We ran GGA-PBEsol on Mn substituting for Sc at the coincidence interface of Al3Sc(111) with Ti-terminated TiN(111) (one solute atom per 0.87 nm², matched at 1:4 surface cells, rotated by 0°, TiN strained by -3.4% and -3.4%) (remark: not checked against measurements; an idealized interface, with no sites tried inside the TiN) and found that its lowest segregation energy, referenced to a substitutional site in bulk Al3Sc (negative values favour segregation) is -0.84 eV.
We ran r2SCAN meta-GGA on Sc-site Mg at the [001] symmetric tilt Σ5 (310) boundary in the L1₂ intermetallic Al3Sc (1 solute atom per 1.06 nm²) (remark: not checked against measurements) and found that its lowest segregation energy, referenced to a substitutional site in bulk Al3Sc (negative values favour segregation) is -0.99 eV.
We ran r2SCAN meta-GGA on Cu_Sc substitutional defect at the coincidence-site interface of Al3Sc(111) and Ta-terminated WC-structured TaN(0001) (substituting for Sc 3.6 Å from the interface plane, one solute atom per 0.87 nm², matched at 1:4 surface cells, rotated by 0°, TaN strained by -1.6% and -1.6%) (remark: not checked against measurements; an idealized interface, with no sites tried inside the TaN) and found that its segregation energy from substitutional solution in the Al3Sc bulk (negative when the solute is bound) is -0.06 eV.
When Cl substituting for Al at the coincidence interface of Al3Sc(111) with N-terminated wurtzite AlN(000-1) (on the most strongly compressed Al site, 1.16 nm²/solute, 4:13 matched surface cells, rotated 13.9°, AlN strained by 3.2%/3.2%) is calculated with r2SCAN meta-GGA (remark: not checked against measurements; an idealized interface, with no sites tried inside the AlN), the segregation energy from substitutional solution in the Al3Sc bulk (negative when the solute is bound) is -0.92 eV.